Simulation summary

r²SCAN+rVV10 run on Au 5-atom cluster supported on TiN(111) with a complete O layer occupying the next layer of N sites, lowest-energy 3D or upright configuration (remark: an idealized termination) finished: shortest Au-Au internuclear distance in the cluster = 2.57 Å, d_min(O_surf) = 2.08 Å, net Bader charge of the cluster = 0.58 e, cluster net spin magnetic moment from Hirshfeld analysis = 0.0 Bohr magnetons, cluster–support adhesion energy, E_adh (gas-phase cluster fixed in the adsorbed geometry as reference, positive for binding) = 2.51 eV
r²SCAN+rVV10 run on a 2-atom Au cluster on Ag(111), lowest flat-lying form finished: shortest Au-Au internuclear distance in the cluster = 2.77 Å, d_min(Ag_surf) = 2.71 Å, net Bader charge of the cluster = -0.52 e, cluster net spin magnetic moment from Hirshfeld analysis = 0.0 Bohr magnetons, cluster–support adhesion energy, E_adh (gas-phase cluster fixed in the adsorbed geometry as reference, positive for binding) = 4.23 eV
r²SCAN+rVV10 run on a 3-atom Au cluster on hydroxylated α-Al2O3(0001), with 15.3 bridging OH per nm², lowest flat-lying form (remark: may include a change of the surface itself; the flat form isn't level) finished: shortest Au-Au internuclear distance in the cluster = 2.52 Å, d_min(O_surf) = 2.16 Å, net Bader charge of the cluster = -0.12 e, cluster net spin magnetic moment from Hirshfeld analysis = 0.8 Bohr magnetons, cluster–support adhesion energy, E_adh (gas-phase cluster fixed in the adsorbed geometry as reference, positive for binding) = 1.57 eV